Calculated properties

| Formula | Symmetry | Method | Result | expt. |
|---|---|---|---|---|
| ε-lutetium sulfide | - | r2SCAN+rVV10 | crystal density 6.33 g/cm³; formation energy with respect to competing phases 14 meV atom⁻¹; atomization energy per atom 6.00 eV atom⁻¹ | density = 6.26 g/cm³ (corundum) |
| NaMnO2 | Pmmn | DFT-r2SCAN | crystal density 4.27 g/cm³; formation energy with respect to competing phases -64 meV atom⁻¹; atomization energy per atom 4.57 eV atom⁻¹ | density = 4.2 g/cm³ (β) |
| Li2(N3)Cl | Pmn21 | DFT-PBE | crystal density 1.38 g/cm³; formation energy with respect to competing phases 18 meV atom⁻¹; atomization energy per atom 4.11 eV atom⁻¹ | - |
| Cs1 O2 Tl1 | P41212 | r2SCAN+rVV10 | crystal density 7.30 g/cm³; formation energy with respect to competing phases 8 meV atom⁻¹; atomization energy per atom 3.34 eV atom⁻¹ | - |
| Y3Mn5Fe | Imma | DFT-r2SCAN | crystal density 5.63 g/cm³; formation energy with respect to competing phases 63 meV atom⁻¹; atomization energy per atom 3.70 eV atom⁻¹; D(EF) 0.82 per eV per atom | - |
| S4 Sn1 Zn2 | Imma | r2SCAN+rVV10 | crystal density 4.53 g/cm³; formation energy with respect to competing phases 81 meV atom⁻¹; atomization energy per atom 3.43 eV atom⁻¹ | - |
| Ga1 Ni1 Y1 | P-62m | DFT-r2SCAN | crystal density 6.81 g/cm³; formation energy with respect to competing phases 31 meV atom⁻¹; atomization energy per atom 4.50 eV atom⁻¹; D(EF) 0.77 per eV per atom | - |
| Cs1 O4 Ru1 | Pnma | DFT-r2SCAN | crystal density 4.04 g/cm³; formation energy with respect to competing phases -18 meV atom⁻¹; atomization energy per atom 4.29 eV atom⁻¹ | - |